Simulation summary

Formula & Symmetry & Case & Method & Remark & Result \\
\hline
phosphosilicate glass (P/Si molar ratio 0.125, simulated as Si32P4O74) & - & reaction P-O + HBr → P-Br + H-O of one molecule with one P-O bond, at one 1.6 Å bond picked for a low transition state, with the attacked P bonded to 4 O, and the leaving O to 2 P at an angle of 133° to the bond & PBE0-D3(BJ) on r2SCAN+rVV10 geometries & the same calculation in r2SCAN+rVV10 missed its lab check on reaction energies; the glass is a bond-switching model & reaction energy relative to the gas-phase molecule and the pristine glass (negative = exothermic) 0.89 eV \\
interstitial H near the interface of amorphous ZrO2 on amorphous Al2O3 & - & 5.8 Å into the amorphous ZrO2 from interface 2, bonded to 1 O at charge +1, bonded to 2 Zr at charge -1 & HSE06 & one site in one model; a metastable level; the H stays a proton, with its electrons on the stack's own atoms; this method missed its lab check; includes rebonding & E_rel (q: -1 → 0, after the vertical transition) 2.58 eV; ΔQ (0/-1) 8.5 amu^½ Å \\
amorphous In-Ga-Zn oxide (In:Ga:Zn = 3:2:1) & - & O atom (bonded to 2 In and 1 Ga; 3.97 Å from the defect) at interstitial H (charge -1; as H on metal; nearest metals In at 1.9 Å, In at 1.9 Å, Zn at 2.3 Å, In at 2.7 Å and Ga at 3.3 Å) & LAK on r2SCAN geometries & such values missed their lab check; a learned potential made the glass; usually not the lowest form at this charge & C_Q (e²qQ/h) of ¹⁷O 5.55 MHz \\
amorphous indium gallium zinc oxide with an atomic ratio of In:Ga:Zn = 2:1:1 & - & O atom (bonded to 2 In, 1 Ga and 1 Zn; to 3 In, 1 Ga and 1 Zn without the defect; 2.70 Å from the defect) at an O vacancy holding two H (charge 0; as two H on metals; the missing O was bonded to 1 In, 2 Ga and 1 Zn; nearest metals Ga at 1.7 Å, Zn at 1.8 Å, In at 2.2 Å, Ga at 3.1 Å and In at 3.7 Å) & r2SCAN & such values missed their lab check; a learned potential made the glass & C_Q (e²qQ/h) of ¹⁷O 3.08 MHz; electric-field-gradient (EFG) asymmetry η 0.43 \\
substitutional Li on the Zr site in amorphous ZrB2 & - & mean over sites & PBEsol on r2SCAN geometries & not checked against measurements; a learned potential made the glass & formation energy of the substitutional atom, bulk Li and Zr references 1.91 eV \\
amorphous In-Ga-Zn oxide (In:Ga:Zn = 4:1:1) & - & O atom (bonded to 2 In and 1 Ga; to 3 In and 1 Ga without the defect; 3.28 Å from the defect) at interstitial H (charge -1; as H on metal; nearest metals In at 1.8 Å, In at 2.1 Å, Zn at 3.0 Å, In at 3.1 Å and In at 3.4 Å) & LAK on r2SCAN geometries & such values missed their lab check; a learned potential made the glass; usually not the lowest form at this charge & C_Q (e²qQ/h) of ¹⁷O 3.50 MHz \\
gaseous GeH2(C2H4) & - & name: (ethylene)dihydridogermanium & G0W0@ωB97X-D3(BJ)//ωB97X-D3(BJ) & - & negative of the energy of occupied level 1 relative to vacuum, counted from the highest, degenerate levels grouped 8.3 eV; negative of the energy of occupied level 2 relative to vacuum, counted from the highest, degenerate levels grouped 11.1 eV; negative of the energy of occupied level 3 relative to vacuum, counted from the highest, degenerate levels grouped 11.4 eV; negative of the energy of occupied level 4 relative to vacuum, counted from the highest, degenerate levels grouped 13.8 eV; negative of the energy of occupied level 5 relative to vacuum, counted from the highest, degenerate levels grouped 15.4 eV; negative of the energy of occupied level 6 relative to vacuum, counted from the highest, degenerate levels grouped 16.7 eV \\
additional ruthenium atom in the amorphous TiSi2O6 matrix & - & charge +2, Fermi level at mid-gap, mean over cells' lowest sites & DD-PBE0 on r2SCAN geometries & not checked against measurements; a learned potential made the glass & solution energy relative to an isolated Ru atom -3.71 eV \\
the product complex of the gas-phase abstraction Mo((CH3)3CN)2Cl2 + H → Mo((CH3)3CN)2Cl + HCl & - & doublet & ωB97X-D3(BJ) & - & S − S(separated reactants) at 298 K and 1 bar -78.1 J/(mol K); sum of Hirshfeld atomic charges Σq over the fragment from reactant 1 -0.13 e; net unpaired spin population on the atoms from the first reactant 0.99 \\
the reaction Ir(EtCp)(chd)(g) → Ir(s) + cyclo[C(CHCH3)CHCHCHCH](g) + C6H6(g) + 3/2 H2(g) & - & chd: 1,3-cyclohexadiene & ωB97M(2) with measured sublimation enthalpies & the same calculation in ωB97M-V missed its lab check & ΔH_298K for the reaction 1.60 eV \\
amorphous In-Ga oxide (In:Ga = 3:1) & - & O atom (bonded to 2 In; to 3 In without the defect; 1.59 Å from the defect) at interstitial H (charge -1; as a hydroxyl; nearest metals In at 2.6 Å, In at 2.6 Å, In at 2.9 Å, In at 3.2 Å and In at 3.5 Å) & r2SCAN & not checked against measurements; a learned potential made the glass; metals trap two of the electrons, and in HSE06 such forms are almost never as stable as charge +1; without the cell's charged background, about 0.2 eV higher per unit of positive charge; with the core hole its sign may differ & O 1s binding energy shift without final-state effects, relative to the O average in the defect-free film -0.76 eV; ΔE_B(O 1s, initial state) with respect to the same site in the defect-free cell -0.44 eV \\
reaction Ni(CH3C(O)CHC(CH2)O)(acac)* → Ni(acac)* + CH3C(O)CHC(CH2)O* on Ni/Si-terminated NiSi(010) (axes b < a < c) & - & acac: acetylacetonate & rev-vdW-DF2 & this method missed its lab check; the surface itself rearranges; a lower path, on which other bonds change too, may exist & transition-state energy relative to the adsorbed reactant 0.35 eV \\
reactant complex of the gas-phase abstraction MoH2(EtCp)2 + NH2 → MoH(EtCp)2 + NH3 & - & doublet & ωB97X-D3(BJ) & - & Mo–H distance (bond broken in the reaction) 1.67 Å; MBO(Mo–H) for the bond broken during the reaction 0.84; d(N–H) for the bond formed by the reaction 3.01 Å; Mayer bond index of the N-H bond that the reaction creates 0.00 \\
cubic purple plague & Fm-3m, #225 & In diffusion via vacancies, on Al's site, paired with a vacancy of Al & PBEsol on r2SCAN geometries & not checked against measurements; activation energies built on it missed their lab check & 3D migration barrier 0.95 eV; peak energy of the highest impurity–vacancy exchange step, measured from the most strongly bound impurity–vacancy pair 0.73 eV \\
orthorhombic zirconium disilicide & Cmcm, #63 & C49 structure, axes c < a < b, in tension along [010], other stresses relaxed & r2SCAN & - & strain energy at 15% tensile strain 147.7 meV/atom; strain energy at 17.5% tensile strain 191.9 meV/atom; strain energy at 20% tensile strain 237.7 meV/atom; strain energy at 22.5% tensile strain 282.7 meV/atom \\
an extra B atom in amorphous Ta39Al14N47 & - & relaxed from the largest voids, mean over sites & PBEsol on r2SCAN geometries & the same calculation in r2SCAN missed its lab check; a learned potential made the glass; some hops don't start from their lowest state; single hops understate the barrier to diffusion & smallest single-jump activation barrier 1.06 eV; solution energy at the easiest hop's saddle against bulk B 1.84 eV \\
fluorinated monoclinic-HfO2(001) slab with 7.6 bridging F atoms/nm² & - & recoil ejection of Hf from the surface, kick 50° from the outward normal at a random open azimuth to the Hf atom, which has 4 Hf-O and 2 Hf-F bonds to the surface and lies 1.13 Å below the highest atom, 1.06 nm² cell at 0 K, one trajectory after a recoil of 36.23 eV & r2SCAN molecular dynamics & may be off, as the trajectory didn't conserve energy well & potential energy change at 13.06 fs 3.54 eV; potential energy change at 25.58 fs 6.29 eV; potential energy change at 39.04 fs 7.27 eV; potential energy change at 53.55 fs 12.50 eV; potential energy change at 71.32 fs 14.80 eV; potential energy change at 92.56 fs 16.89 eV \\
alpha-alumina & - & C on the O site complexed with C on the O site (CO–CO), charge +1, spin 1/2, about C1 symmetry, nucleus: C with 1 C at 1.32 Å and 3 Al at 2.04 to 2.10 Å, part of the defect, 1.32 Å from the atom with the most spin & PBEsol on HSE06 geometries & - & carbon-13 contact hyperfine coupling -5.61 MHz; dipolar part of the ¹³C hyperfine interaction, (A∥ − A_iso)/2 27.6 MHz; N↑ − N↓ in the atom's Voronoi cell 0.272 electrons \\
the gas-phase dissociation Co(SiH3)(CO)4⁺ → Co(SiH3)(CO)3⁺ (rearranged) + CO & - & - & ωB97M-V//ωB97X-D3(BJ) & not checked against measurements; far from the other functionals; the double hybrid and the other functionals disagree & reaction energy for dissociation at 0 K 0.89 eV \\
amorphous InGaZnO4 (bare surface) & - & one impact of a neutral 5 eV H atom, incident along the normal, aimed at a point 0.1 Å from the highest In atom, on a line that passes 1.69 Å from O at the top and 0.10 Å from In 1.2 Å below the top, slab at 0 K, at the moment of the greatest force on the projectile & RPBE on r2SCAN geometries & not checked against measurements; one trajectory, not a mean; a learned potential made the glass & potential energy referenced to the undisturbed surface and a distant projectile 5.11 eV \\
a bilayer of PtSSe (S-Pt-Se from the bottom) on PtSe2 in AbC BcA stacking & - & sites lettered from the bottom, anions in capitals, strained to a common lattice & optB86b-vdW & not checked against measurements & energy of the valence band top measured from the vacuum level above -5.049 eV; energy of the conduction band bottom with the top-side vacuum level set to zero -4.384 eV \\
a-HfO2/a-InGaZn4O7 stack & - & Ga atom (bonded to 4 O at 1.82 to 1.93 Å; 2.8 Å from the defect's centre; 0.8 Å into the amorphous InGaZn4O7 from the interface) at an O vacancy (charge +2; 0.6 Å into the amorphous InGaZn4O7 from the interface) in a stack & r2SCAN ΔSCF on HSE06 geometries & atoms' shifts narrowly missed their lab check; one small model of the interface; includes a wider rearrangement of the stack & ΔE_B(Ga 2p) relative to the same atom in the defect-free system 0.15 eV \\
bare hexagonal La2O3(0001) & - & ordered monolayer of the carboxylic acid C9H18O2 (R-COOH → RCOO* + H*, R = octyl, H* on a surface anion), 3.74 molecules per nm², 2 per cell & r2SCAN+rVV10 on rev-vdW-DF2 geometries & not checked against measurements; includes a rearrangement of the surface & SAM formation energy per molecule vs the unfunctionalized surface and gas-phase precursor (negative if exothermic) -2.77 eV \\
gaseous WOBr3 & - & name: tribromooxotungsten & binary-encounter-Bethe (BEB) theory on G0W0 levels//ωB97X-D3(BJ) & not checked against measurements & total electron-impact ionization cross section at 70 eV 18.5 Å²; total electron-impact ionization cross section at 100 eV 17.6 Å²; total electron-impact ionization cross section at 200 eV 13.6 Å²; total electron-impact ionization cross section at 500 eV 7.82 Å²; total electron-impact ionization cross section at 1000 eV 4.70 Å² \\